formula & method & remark & forward activation barrier from the adsorbed reactant [eV] \\
\hline
chlorine transfer from adsorbed SiH2Cl to the Si-terminated (10-11) surface of hexagonal MoSi2 to form adsorbed SiH2 & rev-vdW-DF2 & this method missed its lab check; a pose with a barely broken bond is lower; the path may rise further; only an estimate, as no saddle converged & 0.01 \\